Calculated properties

Ti3CrAl2C2 in P3m1 | SevenNet-0 (machine-learned potential) (remark: without LO-TO splitting) | highest Γ-point phonon frequency: 559 1/cm
Co₇Ga in I4/mmm | DFT (PBEsol) (remark: without LO-TO splitting) | highest Γ-point phonon frequency: 281 1/cm
C₂CaCdO₆ in R3̄ | r2SCAN+D3(BJ) (remark: without LO-TO splitting) | highest Γ-point phonon frequency: 1428 1/cm
Nb7Sn in I4/mmm | DFT (r2SCAN) (remark: without LO-TO splitting) | highest Γ-point phonon frequency: 226 1/cm
AuCuK₂Se₂ in C2/m | SG4 (remark: without LO-TO splitting) | highest Γ-point phonon frequency: 318 1/cm
AlPd₄Zn₃ in I4/mmm | DFT (PBEsol) (remark: without LO-TO splitting) | highest Γ-point phonon frequency: 280 1/cm
Al₂CoHf₂Ir₂Ni in P4̄m2 | SevenNet-l3i5 (machine-learned potential) (remark: doubtful: it relaxed to a cell whose proportions differ from the given one's by over 8%; without LO-TO splitting) | highest Γ-point phonon frequency: 261 1/cm
AlFe₃Ti₂ in P4/mmm | PET-OMat-S (machine-learned potential) (remark: without LO-TO splitting) | highest Γ-point phonon frequency: 364 1/cm
Co₄Pd₄Pt in I4/mmm | MACE-MPA-0 (machine-learned potential) (remark: without LO-TO splitting) | highest Γ-point phonon frequency: 220 1/cm
PdAuGa2 in P4/mmm | SevenNet-l3i5 (machine-learned potential) (remark: doubtful: it relaxed to a cell whose proportions differ from the given one's by over 8%; without LO-TO splitting) | highest Γ-point phonon frequency: 175 1/cm
Ba₂GaNbO₆ in P4/mmm, [100] axis strained by -2.4%, remaining dimensions unchanged | DFT (PBEsol) (remark: without LO-TO splitting) | highest Γ-point phonon frequency: 695 1/cm
Be₂Hg₃SSe₄ in R3m | MACE-MPA-0 (machine-learned potential) (remark: without LO-TO splitting) | highest Γ-point phonon frequency: 538 1/cm